{"formula": "InPd6Sc", "sg": "#123", "xc": "r2SCAN", "Pd–In nearest-neighbor distance [Å]": 2.81, "closest Pd–Pd contact distance [Å]": 2.81, "Sc–Pd nearest-neighbor distance [Å]": 2.81}
{"formula": "C20H16N4O16Pr2", "sg": "#2", "xc": "r²SCAN+rVV10", "H–O nearest-neighbor distance [Å]": 0.96, "N–H nearest-neighbor distance [Å]": 1.03, "H–C nearest-neighbor distance [Å]": 1.08, "C–O nearest-neighbor distance [Å]": 1.25, "N–C nearest-neighbor distance [Å]": 1.32, "closest C–C contact distance [Å]": 1.39}
{"formula": "Sc6ZnS5", "sg": "#12", "xc": "r2SCAN", "Sc–S nearest-neighbor distance [Å]": 2.61, "Zn–Sc nearest-neighbor distance [Å]": 2.62}
{"formula": "Pt4CaSb2", "sg": "#136", "xc": "r2SCAN", "Pt–Sb nearest-neighbor distance [Å]": 2.64, "Ca–Sb nearest-neighbor distance [Å]": 3.21}
{"formula": "calcite-type SrCO3", "sg": "R-3c", "xc": "r2SCAN", "C–O nearest-neighbor distance [Å]": 1.29, "Sr–O nearest-neighbor distance [Å]": 2.52}
{"formula": "Np5US6", "sg": "#12", "xc": "r2SCAN", "Np–S nearest-neighbor distance [Å]": 2.81, "U–S nearest-neighbor distance [Å]": 2.82}
{"formula": "Ga2RuV5", "sg": "#115", "xc": "r2SCAN", "closest V–V contact distance [Å]": 2.35, "V–Ru nearest-neighbor distance [Å]": 2.40, "V–Ga nearest-neighbor distance [Å]": 2.63}
{"formula": "Cu3Ba2O4I2", "sg": "#139", "xc": "r2SCAN", "Cu–O nearest-neighbor distance [Å]": 1.93, "Ba–O nearest-neighbor distance [Å]": 2.78, "Ba–I nearest-neighbor distance [Å]": 3.48}